r2SCAN+rVV10 run on single Nb atom on freestanding InSe monolayer with one Se vacancy in the top Se layer, in its adsorbed configuration, reached from the upper face finished: Nb Bader charge = 0.86 e, Hirshfeld-partitioned spin magnetization on Nb = 1.03 Bohr magnetons, M_tot = 1 Bohr magnetons, r_min(Nb–Se) = 2.67 angstrom, r_min(Nb–In) = 2.77 angstrom
DFT-r2SCAN run on cubic titanium nitride (TiN) [Fm3̄m], Nb-for-Ti substitution finished: net Bader charge of niobium = 1.91 e, Nb magnetic moment = 0 Bohr magnetons, shortest niobium-nitrogen distance = 2.16 angstrom
DFT-r2SCAN run on an extra Nb atom in amorphous TiB2, relaxed from the largest voids, mean over sites (remark: a learned potential made the glass) finished: QB(Nb), relaxed site = 1.07 e, VB(Nb), relaxed site = 14.0 Å3, Nb magmom, relaxed site = 0 Bohr magnetons, separation of the niobium atom from its closest neighbor in the relaxed state = 2.29 angstrom